Formula  Case  Method  Remark  Shortest Co–Si interatomic distance [Å]  net Bader charge of the Co solute atom [e]  Increase in normal expansion over the pure, solute-free grain boundary [Å]
Co substituting for Ti at the (113) twin boundary in C54 TiSi2  2.79 solute atoms per nm², with a the shortest axis and c the longest  DFT (r2SCAN)  the solute changed the boundary's structure  2.24  -0.73  -0.10